Simulation summary

When In3GaAs2Sb2 (Pmm2) (+1.5% biaxial strain in the (001) plane) is calculated with HSE06, the computed smallest direct gap is 0.172 eV. We ran r²SCAN+rVV10 on ScSb3Se6 (R-3m) and found that its formation energy from the elements is -0.68 eV/atom. We ran MACE-MPA-0 (machine-learned potential) on TaNb$_{2}$Mn$_{3}$ (P4/mmm, #123) and found that its average volume per atom is 14.4 Å^3/atom. When Cd$_{2}$Mg$_{3}$S$_{3}$Se$_{2}$ (Imm2, #44) ((010)-plane biaxial strain: -0.8%) is calculated with r²SCAN, the unit-cell edge length a is 4.110 Å, the b is 4.190 Å, the lattice parameter c is 28.82 Å, the D$_{calc}$ is 3.692 g cm⁻³, the mean distance to the closest neighbouring atom is 2.491 Å and the shortest Cd–neighbor distance in the first coordination shell is 2.552 Å.